Computed values

Crystal, Symmetry, Case, Functional, Remark, Result
Sc4BiAs2, P21/m, -, DFT (PBEsol), -, N(E) within ~0.4 eV of EF 0.640 states/eV per atom
FeIr3, Pm-3m, "Sb replacing Fe, 1 in 8", DFT-LDA, doubtful, N(E) within ~0.4 eV of EF 1.201 states/eV per atom; spin polarization around the Fermi energy 12.26 %; net magnetic moment of the simulation cell (spin only) 10.84 μ_B; maximum spin magnetic moment on a single atom 2.290 μ_B
BaAgF6, C2/m, -, DFT-LDA, -, N(E) within ~0.4 eV of EF 0.437 states/eV per atom
ZrSnS2Se2, C2/m, -, rVV10, doubtful: it relaxed to a cell whose proportions differ from the given one's by over 8%, N(E) within ~0.4 eV of EF 0.297 states/eV per atom
Be2Hf, P6/mmm, -, DFT (PBEsol), -, N(E) within ~0.4 eV of EF 0.578 states/eV per atom
hexagonal BaFeO3, -, -, HSE06 hybrid DFT, -, N(E) within ~0.4 eV of EF 0.147 states/eV per atom; spin polarization around the Fermi energy 99.95 %; maximum spin magnetic moment on a single atom 4.000 μ_B
TiTaRuAl5, P4/mmm, -, r2SCAN meta-GGA, -, N(E) within ~0.4 eV of EF 0.593 states/eV per atom
La2Ni2Ga, C2/c, "In replacing Ga, 1 in 6", HISS, -, N(E) within ~0.4 eV of EF 0.501 states/eV per atom
Mo2P3, C2/m, -, DFT (PBEsol), -, N(E) within ~0.4 eV of EF 0.399 states/eV per atom
TiPt4Se8Te2, P3m1, "neutral Te vacancy (site 1 of 2), 45-atom cell", rVV10, -, N(E) within ~0.4 eV of EF 0.420 states/eV per atom; spin polarization around the Fermi energy 8.73 %; net magnetic moment of the simulation cell (spin only) 0.512 μ_B; maximum spin magnetic moment on a single atom 0.171 μ_B
Ba3ScZr2O9, P-3m1, "Sr replacing Ba (site 2 of 2), 1 in 6", r2SCAN+SOC, -, N(E) within ~0.4 eV of EF 0.621 states/eV per atom
ScPt2Sn, P63/mmc, -, r2SCAN+SOC, -, N(E) within ~0.4 eV of EF 0.392 states/eV per atom